Calculated properties

MgTa₂O₆(100) (P4₂/mnm)/RuSi(100) (P2₁3) heterojunction by r2SCAN+rVV10 with HSE06 band edges → valence offset (film less substrate) -3.19 eV, conduction offset (film less substrate) 0.56 eV
Ru(101̄0) (P6₃/mmc) grown on ZnSnP₂(101) (I4̄2d) by r2SCAN+rVV10 (remark: this method failed a lab check: work of separation) → work of separation 3.32 J/m²